First-principles data

ReSn2S2Se4 in P3m1 by DFT-HSE06 => calculated band gap 0.00 eV
Ba2SrAs2 in P-3m1, No. 164 by DFT-HSE06 => calculated band gap 0.95 eV
Ge3S2SeTe3 in R3, No. 146 by HISS => calculated band gap 0.00 eV
zircon-type yttrium vanadate by HISS+SOC => calculated band gap 5.39 eV [experiment: band gap 3.8 eV]
NaBaAgSnS4 in I-4, No. 82, pressure: 3 GPa by DFT-PBEsol => calculated band gap 1.06 eV
In3GaN2As2 in Cm, No. 8, (010) in-plane biaxial strain of -0.5% by DFT-PBEsol => calculated band gap 0.00 eV
CuAgGa4As2Te4 in C222 by DFT-HSE06 => calculated band gap 0.70 eV
hexagonal Na3Sb in P63/mmc, at 2 GPa by GW (G0W0 from HSE06) => calculated band gap 1.69 eV [experiment: Na3Sb (hexagonal, Na3As type, P63/mmc): band gap 1.1 eV (n-type)]
Sc2TiC2 in C2/c by DFT-HSE06 => calculated band gap 0.00 eV
GaHCl in I4/mmm, No. 139 by DFT-HSE06 => calculated band gap 3.96 eV
TiSi2O6 in C2, No. 5 by GW (G0W0 from HSE06) => calculated band gap 8.05 eV
Pb3CdSnS5 in R3m, No. 160 by DFT-r2SCAN => calculated band gap 0.60 eV
SO2 in Ima2 by DFT-HSE06 => calculated band gap 4.74 eV
TaNbMn in Imma, No. 74 by HISS (remark: doubtful: the cell isn't fully relaxed) => calculated band gap 0.00 eV
AlB2-type titanium diboride in P6/mmm, No. 191, -2.25% axial strain along [11-20] at fixed cross-section by DFT-HSE06 => calculated band gap 0.00 eV [experiment: unstrained TiB2 (P6/mmm): band gap 0 eV (a metal, no gap)]
Hf3NbC2N2 in P4/mmm, No. 123 by r²SCAN+SOC => calculated band gap 0.00 eV
GaAl2PAs2 in P3m1, No. 156, +2.4% biaxial strain in (0001), no Poisson relaxation by ωB97X => calculated band gap 6.25 eV
Zr3O in P6322, No. 182 by DFT-r2SCAN => calculated band gap 0.00 eV
cubic aluminium antimonide, [110]–[001] shear strain: +0.75% by evGW0@r²SCAN => calculated band gap 1.95 eV [experiment: unstrained AlSb (zincblende, F-43m): band gap 1.63 eV]
Al3NPSb in P3m1, No. 156 by DFT-HSE06 => calculated band gap 0.00 eV
Cu4SSeTe2 in P3m1, No. 156, +3% biaxial strain in (10-10), no Poisson relaxation by DFT-HSE06 => calculated band gap 0.00 eV
Hf2MoAg in P4/mmm, No. 123 by DFT-r2SCAN => calculated band gap 0.00 eV
W5NbAl2 in P-4m2, No. 115 by DFT-r2SCAN => calculated band gap 0.00 eV
InGaV2O8 in C2/m, No. 12 by DFT-r2SCAN => calculated band gap 3.60 eV
PtNO2F6 in Cmmm, at 1.5 GPa by r²SCAN+D3(BJ) => calculated band gap 0.00 eV
MgHgZnSe3 in Pmm2, No. 25 by TM => calculated band gap 0.77 eV
TlGa3Al2Sb6 in P3m1, No. 156 by DFT-PBEsol => calculated band gap 0.00 eV
tungsten(IV) oxide in R3m, No. 160 by r²SCAN+D3(BJ) => calculated band gap 1.16 eV
NbNiSi in I4/mmm, No. 139, at the lattice parameters of ZrNiSi by DFT-PBEsol => calculated band gap 0.00 eV
BaSr3AsSe2I in Pm, No. 6 by B3LYP => calculated band gap 1.74 eV
Pb3CdS2Se2 in R3m, No. 160, [11-20]–[1-100] shear strain: +2.4% by DFT-HSE06 => calculated band gap 0.98 eV
ordered Mo0.75W0.25O3 in Cm, No. 8, (001) in-plane biaxial strain of +1.2% by DFT-HSE06 => calculated band gap 2.70 eV